Ta3Pt (Pm-3n); mBEEF; V/N 16.6 Å3/atom